First-principles data

According to r2SCAN+SOC, the (100) facet of ZrTiCu (I4mm, #107) (t_film = 9.2 Å) has a density of states within about 0.2 eV of the Fermi level of 1.084 states/eV per atom.